{"formula": "Sr₂HfTiO₆", "sg": "P4/mmm", "case": "P = 12 GPa", "xc": "r2SCAN", "remark": "doubtful", "electron band mass [m₀]": 0.67}
{"formula": "HfZr₃O₈", "sg": "Pm", "case": "under biaxial strain of +1.2% in the (001) plane", "xc": "LDA", "remark": "doubtful", "electron band mass [m₀]": 1.67}